| formula | symmetry | system | functional | remark | result | measured |
|---|---|---|---|---|---|---|
| VFe$_{2}$Be | Fm$\bar{3}$m, no. 225 | - | r2SCAN | - | formation energy 0.0 eV per atom | - |
| Mg$_{4}$Mn$_{5}$Te$_{3}$O$_{18}$ | C2/c, no. 15 | - | r2SCAN+U | - | formation energy -2.0 eV per atom | - |
| strontium pyrotantalate (Sr$_{2}$Ta$_{2}$O$_{7}$) | Cmcm, no. 63 | - | derived from a search for surface states (r2SCAN) | - | semilocal E$_{g}$(surface)/E$_{g}$(bulk) 97 % | - |
| TmCuMo$_{2}$O$_{8}$ | P2/c, no. 13 | - | r2SCAN | - | formation energy -2.4 eV per atom | - |
| In$_{5}$S$_{7}$ | C2/m, no. 12 | - | r2SCAN | - | shear modulus μ 23 GPa; Young's modulus 58 GPa | - |
| PtBe8Ge7As16 | I-4 | (105) surface | r2SCAN | - | surface energy per unit area 0.9 J m-2 | - |
| Bi$_{8}$In$_{3}$Nb$_{4}$SbO$_{28}$ | P2/m, no. 10 | - | HSE06 | - | calculated E$_{gap}$ 1.6 eV | - |
| lanthanum oxytelluride (La$_{2}$O$_{2}$Te) | I4/mmm, no. 139 | - | r2SCAN+rVV10 | - | elongation of the crystal's equilibrium form 1; flatness of the equilibrium crystal shape 1.32; average surface energy of the equilibrium crystal shape 0.898 J m-2; formation energy of a 5 nm nanoparticle -3.177 eV per atom; equilibrium crystal shape (ECS) sphericity Ψ 0.91 | - |
| barium arsenate (Ba$_{3}$(AsO$_{4}$)$_{2}$) | R$\bar{3}$m, no. 166 | - | r2SCAN | - | ρ$_{calc}$ 5.57 g/cm3; energy above the lowest-energy combination of other phases -171 meV per atom; E$_{coh}$ 5.18 eV per atom | density 5.6 g/cm³ (trigonal) |
| YMg4Pd | Pmma | - | r2SCAN+rVV10 | - | mean atomic volume 22 Å^3/atom | - |
| stannite CuZn$_{2}$InS$_{4}$ | - | - | an optimally tuned hybrid (PBE-based) | - | optimally tuned α$_{SR}$ 26.5 %; Wannier function spread (tuning orbital) 0.67 Å² | - |
| Pb3O4 | P42/mbc | interstitial Zn | the study of a defect (r2SCAN, against HSE06's band edges, with one trapped carrier's self-interaction removed) | - | defect formation energy at mid-gap under the most favorable growth conditions 2.01 eV; interstitial formation energy at mid-gap (elemental reference) -0.59 eV | - |
| Tb$_{2}$Ni$_{2}$In | Cmmm, no. 65 | - | r2SCAN | 4f levels left out | calculated E$_{gap}$ 0.0 eV | - |
| CaRhCu | Imma, no. 74 | - | r2SCAN+rVV10 | - | formation energy -0.3 eV per atom | - |
| SrPb$_{3}$S$_{4}$ | Pm$\bar{3}$m, no. 221 | - | HSE06 | - | calculated E$_{gap}$ 0.9 eV | - |
| Fe$_{3}$CoAl$_{4}$ | P4/mmm, no. 123 | (1 0 4) surface plane | r2SCAN | - | electron work function 4.6 eV | - |
| ordered Cd$_{0.5}$Zn$_{0.5}$SiSb$_{2}$ | I$\bar{4}$, no. 82 | - | derived from HSE06, and from the study of doping limits (r2SCAN, against HSE06's band edges) | - | energy span from the hole-doping limit to the electron-doping limit 0.53 eV | - |
| lithium orthoantimonate (Li$_{3}$SbO$_{4}$) | P2/c, no. 13 | - | HSE06 | - | calculated E$_{gap}$ 5.2 eV | - |
| SrPdSi | P2$_{1}$3, no. 198 | (2 0 1) surface plane | r2SCAN | - | electron work function 3.4 eV | - |
| beta-Mg3As2 | P-3m1 | - | r2SCAN | - | net spin moment 0.0 μB/atom | - |
| Zr$_{2}$ZnN | Cmcm, no. 63 | - | r2SCAN | - | formation energy -1.2 eV per atom | - |
| Sr$_{7}$MgMn$_{4}$Sb$_{4}$O$_{24}$ | P1, no. 1 | - | r2SCAN | - | bulk modulus B 137 GPa | - |
| ordered LiSn$_{0.5}$Si$_{0.5}$S$_{2}$ | I$\bar{4}$2m, no. 121 | - | HSE06+D3 | - | formation energy -1.0 eV per atom | - |
| Fe$_{8}$HfSe$_{15}$ | P1, no. 1 | - | r2SCAN | - | shear modulus μ 18 GPa; Young's modulus 46 GPa | - |
| SrCa3Si4 | Pmm2 | - | r2SCAN | - | shear modulus μ 38 GPa; Young's modulus 93 GPa | - |
| Y(SH)$_{2}$Cl | P2$_{1}$/m, no. 11 | - | r2SCAN+rVV10 | - | net spin moment 0.0 μB/atom | - |
| Hf2SiAs3 | P-4m2 | - | r2SCAN | - | shear modulus μ 62 GPa; Young's modulus 160 GPa | - |
| Ba2LuNbO6 | Fm-3m | - | HSE06 | - | calculated min. direct gap 4.59 eV; calculated band gap including spin-orbit coupling 4.56 eV; ρ$_{calc}$ 7.21 g/cm3; energy above the lowest-energy combination of other phases -59 meV per atom | - |
| Zr$_{3}$Pt$_{4}$Sb$_{4}$ | I$\bar{4}$2m, no. 121 | - | r2SCAN | - | net spin moment 0.0 μB/atom | - |
| LiNb$_{2}$O$_{5}$ | Cmcm, no. 63 | (0 0 1) surface plane | r2SCAN | - | surface energy per unit area 0.8 J m-2 | - |
| chromium(III) oxychloride (CrOCl) | Pmmn, no. 59 | - | r2SCAN+U+rVV10 | - | sliding energy barrier 4.18 meV/Å^2 | - |
| In7AlP8 | F-43m | (311) surface | r2SCAN+rVV10 | - | surface energy per unit area 1.1 J m-2 | - |